TaCl5 adsorbed on bare α-Al2O3(0001), coverage 0.73 per nm², intact | ωB97M-V//r2SCAN+rVV10 (remark: not checked against measurements) | adsorption energy (negative if bound) -3.16 eV
Ru(0001)-p(2×2)-O (θ = 1/4, hcp sites), C atom (bonded to H, O and 2 C) of intact adsorbed iPrOH, coverage 0.99 × 10¹⁴ cm⁻² | PBEsol ΔSCF on r2SCAN+rVV10 geometries | C 1s BE (vs. EF, one-point calibration to experiment) 286.38 eV
H_i in a-InGaZnO4 (quench rate 270 K/ps), mean of O bonded to 3 In and 1 Ga | r²SCAN (remark: a learned potential made the glass; not checked against measurements) | energy relative to the average O site, charge +1 0.33 eV
gas-phase abstraction Ru(acac)2(CO)2 + H → Ru(CH3C(O)CHC(CH2)O)(acac)(CO)2 + H2, acac: acetylacetonate | ωB97M-V//ωB97X-D3(BJ) (remark: this method missed its lab check on activation energies) | activation enthalpy ΔH‡ at 298 K for the doublet pathway from isolated reactants 29.9 kJ/mol
hafnium monosilicide(111) (Pnma), outer planes as cut: Si/Hf/Si/Hf at depths of 0.0/0.7/0.8/1.1 Å, axes: 6.9 × 3.8 × 5.2 Å | r2SCAN+rVV10//rev-vdW-DF2 (remark: not checked against measurements) | vacuum work function 4.33 eV
amorphous mixed oxide of indium, gallium and zinc in the atomic proportions 3:1:2, In atom (neighbours O at 2.04, 2.09, 2.11, 2.17 and 2.23 Å; nearest metal Zn at 2.98 Å), quenched structure 7, no defects | r²SCAN (remark: not checked against measurements; a learned potential made the glass) | initial-state contribution to the In 1s binding energy shift from the average over In atoms in the defect-free film 0.01 eV
an O vacancy with added F near the interface of amorphous HfO2 on amorphous InGaZn4O7, 1.8 Å into the amorphous InGaZn4O7 from interface 1 | HSE06 (remark: one site in one model) | net spin polarization N↑ − N↓ in charge state +1 0.00 μ_B | distance from the F atom to its nearest bonded neighbor, Ga, in the +1 charge state 1.864 angstrom | intrinsic atomic orbital (IAO) partial charge of F in charge state +1 -0.54 e
metathesis reaction B(CH3)3 + AlCl3 → BCl(CH3)2 + Al(CH3)Cl2 in the gas phase | transition-state theory with Eckart tunneling on r2SCAN-D4//ωB97X-D3(BJ) (remark: not checked against measurements) | log₁₀[k∞(100 °C)/(cm³ molec⁻¹ s⁻¹)] -17.9 | log₁₀[k∞(200 °C)/(cm³ molec⁻¹ s⁻¹)] -17.2 | log₁₀[k∞(300 °C)/(cm³ molec⁻¹ s⁻¹)] -16.6 | log₁₀[k∞(400 °C)/(cm³ molec⁻¹ s⁻¹)] -16.2
the aqueous reaction H2O2 + Ga(OH)2(PH2)(H2O) → H2O + Ga(OH)2(OPH2)(H2O), undissociated molecules at 1 mol/L in pure water, no explicit solvent | r2SCAN-D4/SMD//B3LYP-D4 (remark: checked against only a few measurements) | ΔrG(25 °C) -328.5 kJ/mol
interstitial O at the coincidence interface of tetragonal WSi2(110) with Ta-terminated WC-type TaN(0001), most stable interstitial site, one solute atom per 0.71 nm², matched at 4:9 surface cells, rotated by 0.2°, TaN strained by 3.1% and 2.3% | r²SCAN (remark: not checked against measurements; an idealized interface, with no sites tried inside the TaN) | E_seg relative to a bulk WSi2 interstitial site (negative = bound) -4.51 eV
gas-phase reaction IrCp(C2H4)2 → Ir(C2H4)2 + Cp | PBE0-D3(BJ) (remark: not checked against measurements) | BDE at 298 K 353.3 kJ/mol | reaction entropy change at 298 K, 1 bar 203 J/(mol K)
homogeneous gas-phase protolytic reaction between TiI4 and H2O2 producing Ti(OOH)I3 and HI | CCSD(T)//ωB97X-D3(BJ) (remark: the same calculation in ωB97M-V missed its lab check on activation energies; its basis overbinds saddles with such heavy atoms, so the barrier is probably too low) | activation enthalpy at 298 K relative to the separated reactants on the singlet surface 9.6 kJ/mol